Calculated properties

Y2PSe [I41/amd] by DFT-r2SCAN -> theoretical density 5.11 g/cm³, formation energy with respect to competing phases 18 meV per atom, cohesive energy 5.57 eV/atom, density of states at the Fermi level 0.32 per eV per atom
RbErTe2 [R-3m] by r2SCAN+rVV10 -> theoretical density 5.85 g/cm³, formation energy with respect to competing phases -152 meV per atom
Ta27CN27 [#38], non-spin-polarized by DFT-r2SCAN -> theoretical density 14.84 g/cm³, cohesive energy 7.55 eV/atom, density of states at the Fermi level 0.098 per eV per atom
Ag2Au2Zn [C2/m] by DFT-r2SCAN -> theoretical density 13.38 g/cm³, cohesive energy 2.91 eV/atom, density of states at the Fermi level 0.268 per eV per atom
Sr2NiScPO3 [P4/nmm] by DFT-r2SCAN -> theoretical density 4.79 g/cm³, formation energy with respect to competing phases -8 meV per atom, cohesive energy 5.65 eV/atom, density of states at the Fermi level 0.18 per eV per atom
MgZrNi4 [#216] by DFT-r2SCAN -> theoretical density 7.39 g/cm³, formation energy with respect to competing phases -36 meV per atom, cohesive energy 4.72 eV/atom, density of states at the Fermi level 0.49 per eV per atom
NaInSe2 [#122] by r2SCAN+rVV10 -> theoretical density 4.18 g/cm³, formation energy with respect to competing phases 41 meV per atom, cohesive energy 3.27 eV/atom
orthorhombic tantalum(V) nitride by DFT-r2SCAN -> theoretical density 9.95 g/cm³, formation energy with respect to competing phases -114 meV per atom, cohesive energy 7.25 eV/atom; vs experiment: density = 9.85 g/cm³
MnCo7Pd24 [Pm-3m] by DFT-r2SCAN -> theoretical density 10.96 g/cm³, formation energy with respect to competing phases 31 meV per atom, cohesive energy 4.25 eV/atom, density of states at the Fermi level 1.14 per eV per atom
CrTi3Te8 [R-3m] by r2SCAN+rVV10 -> theoretical density 6.03 g/cm³, formation energy with respect to competing phases 13 meV per atom, cohesive energy 3.92 eV/atom, density of states at the Fermi level 0.29 per eV per atom
CaRh2P2 [#139] by DFT-r2SCAN -> theoretical density 6.57 g/cm³, formation energy with respect to competing phases 33 meV per atom, cohesive energy 5.01 eV/atom, density of states at the Fermi level 0.63 per eV per atom
Cs2NiSb2 [Cmcm] by DFT-r2SCAN -> theoretical density 4.97 g/cm³, formation energy with respect to competing phases 28 meV per atom, cohesive energy 2.68 eV/atom
HgZnTe2 [#122] by r2SCAN+rVV10 -> theoretical density 6.94 g/cm³, formation energy with respect to competing phases 3 meV per atom, cohesive energy 2.20 eV/atom
BaIn2Se4 [Fddd] by r2SCAN+rVV10 -> theoretical density 5.19 g/cm³, formation energy with respect to competing phases -35 meV per atom, cohesive energy 3.87 eV/atom
Y2NiGe [#38] by DFT-r2SCAN -> theoretical density 5.92 g/cm³, formation energy with respect to competing phases 54 meV per atom, cohesive energy 4.90 eV/atom, density of states at the Fermi level 0.56 per eV per atom
ScV2O4 [I41/amd] by DFT-r2SCAN -> theoretical density 4.45 g/cm³, formation energy with respect to competing phases 34 meV per atom, cohesive energy 6.48 eV/atom, density of states at the Fermi level 0.15 per eV per atom
CuZn2GaTe4 [I-4], no spin by DFT-r2SCAN -> theoretical density 5.75 g/cm³, cohesive energy 2.79 eV/atom
Mo3S3I [#148] by r2SCAN+rVV10 -> theoretical density 6.04 g/cm³, formation energy with respect to competing phases 14 meV per atom, cohesive energy 4.84 eV/atom, density of states at the Fermi level 0.58 per eV per atom
AgBi4Te7 [#164] by r2SCAN+rVV10 -> theoretical density 7.70 g/cm³, formation energy with respect to competing phases 27 meV per atom, cohesive energy 2.76 eV/atom, density of states at the Fermi level 0.56 per eV per atom
Y2FeAl8 [#123] by DFT-r2SCAN -> theoretical density 3.76 g/cm³, formation energy with respect to competing phases 36 meV per atom, cohesive energy 4.17 eV/atom, density of states at the Fermi level 0.29 per eV per atom
Zr2Ir6B [Fm-3m] by DFT-r2SCAN -> theoretical density 17.01 g/cm³, formation energy with respect to competing phases -131 meV per atom, cohesive energy 7.59 eV/atom, density of states at the Fermi level 0.36 per eV per atom
CdAlSbTe [#160] by DFT-r2SCAN -> theoretical density 5.03 g/cm³, formation energy with respect to competing phases 18 meV per atom, cohesive energy 2.77 eV/atom
SmVO4 [I41/a] by DFT-r2SCAN -> theoretical density 5.90 g/cm³, formation energy with respect to competing phases 21 meV per atom
CaSnTeO6 [#149] by DFT-r2SCAN -> theoretical density 5.25 g/cm³, formation energy with respect to competing phases -16 meV per atom, cohesive energy 4.69 eV/atom
TiPdAu2 [#59] by DFT-r2SCAN -> theoretical density 14.10 g/cm³, formation energy with respect to competing phases -4 meV per atom, cohesive energy 4.39 eV/atom, density of states at the Fermi level 0.37 per eV per atom
Bi4MgO8 [P-1] by DFT-r2SCAN -> theoretical density 7.99 g/cm³, cohesive energy 3.93 eV/atom
cesium silver bismuth chloride double perovskite by optB86b-vdW -> theoretical density 4.25 g/cm³, formation energy with respect to competing phases -12 meV per atom
BiZr2NbO8 [#2] by r2SCAN+rVV10 -> theoretical density 6.78 g/cm³, formation energy with respect to competing phases 25 meV per atom, cohesive energy 6.73 eV/atom
Ta2Mo3 [#139] by DFT-r2SCAN -> theoretical density 13.09 g/cm³, formation energy with respect to competing phases 71 meV per atom, cohesive energy 6.69 eV/atom, density of states at the Fermi level 0.50 per eV per atom
beta-HgS [F-43m] by DFT-r2SCAN -> theoretical density 7.42 g/cm³, cohesive energy 1.90 eV/atom, density of states at the Fermi level 0.004 per eV per atom; vs experiment: density = 7.73 g/cm³ (cubic, black, 293 K), cohesive energy = 95 kcal/mol, or 2.06 eV per atom (four-coordinate structure)
Ag2(NO3)Br [Pnma] by DFT-r2SCAN -> theoretical density 5.34 g/cm³, formation energy with respect to competing phases 0 meV per atom, cohesive energy 3.24 eV/atom; vs experiment: density = 5.2 g/cm³ (single crystal)
Ba6Au3Sb [P21/m] by DFT-r2SCAN -> theoretical density 6.01 g/cm³, formation energy with respect to competing phases 41 meV per atom, cohesive energy 3.29 eV/atom, density of states at the Fermi level 0.59 per eV per atom